Simulation summary

monoclinic zirconia, (Sr_Zr + N_O) complex, charge -1, on the O site with 3 Zr at 2.05 to 2.16 Å / r²SCAN (remark: such values missed their lab check, which had only other elements) / initial-state Zr 3d core-level shift ΔE_B with respect to the perfect crystal for the atom at 2.4 Å from the defect centre -0.58 eV / initial-state Zr 3d core-level shift ΔE_B with respect to the perfect crystal for the atom at 2.6 Å from the defect centre -0.36 eV / initial-state Zr 3d core-level shift ΔE_B with respect to the perfect crystal for the atom at 3.5 Å from the defect centre -0.06 eV / initial-state Zr 3d core-level shift ΔE_B with respect to the perfect crystal for the atom at 3.8 Å from the defect centre -0.47 eV
ordered Hf₀.₅Zr₀.₅O₂ [Pc], (La_Hf + C_O) complex, polar orthorhombic phase, Hf and Zr in alternate (001) planes, charge +1, on the O site with 2 Hf at 2.12 to 2.24 Å and 2 Zr at 2.15 to 2.26 Å / r²SCAN (remark: such values missed their lab check, which had only other elements) / initial-state Zr 3d core-level shift ΔE_B with respect to the perfect crystal for the atom at 2.7 Å from the defect centre -0.52 eV / initial-state Hf 4f core-level shift ΔE_B with respect to the perfect crystal for the atom at 2.7 Å from the defect centre 0.26 eV / initial-state Zr 3d core-level shift ΔE_B with respect to the perfect crystal for the atom at 2.8 Å from the defect centre -0.23 eV / initial-state Zr 3d core-level shift ΔE_B with respect to the perfect crystal for the atom at 4.9 Å from the defect centre 0.57 eV